| Formula | Symmetry | Case | Functional | Result |
|---|---|---|---|---|
| BiSbSeTe₂ | C2/m, monoclinic | biaxial ε∥ = -1.5%, (100) plane | PBE+D3(BJ) | volume 30 Å³ per atom |
| Zr2GeSiO8 | I-4 | -3% biaxial strain in the (001) plane, other dimensions held | PBEsol | energy relative to the unstrained cell 36.90 meV/atom; mean in-plane stress, positive in tension -20.82 GPa |
| BiTeCl | P6₃mc, hexagonal | uniaxial ε_[0001] = +1.5%, ε⊥ = 0 | r2SCAN+D3(BJ) | lowest optical phonon at the zone centre (negative if imaginary) 17.26 cm⁻¹ |
| WTiO₄ | Cmmm, orthorhombic | +1% [010] uniaxial strain | PBE+rVV10L | density of states within about 0.2 eV of the Fermi level 0.586 states/eV per atom |